formula, theory, remark, result
the reaction BH2I* → BH2* + I* on Mo(111), harmonic transition-state theory on RPBE//rev-vdW-DF2, no saddle was found on the path, "log10(k1/s⁻¹), forward step, T = 200 °C 13.0; log10(k1/s⁻¹), forward step, T = 300 °C 13.1; log10(k1/s⁻¹), forward step, T = 400 °C 13.1; log10 of the reactive sticking coefficient at 300 °C -1.5"
reaction Zr(CH3NCH2)(N(CH3)2)3* → Zr(N(CH3)2)3* + CH3NCH2* on Al-terminated D023-ZrAl3(110), r2SCAN+rVV10//rev-vdW-DF2, this method puts whole depositions too far uphill, ΔE_rxn (species adsorbed separately) 0.17 eV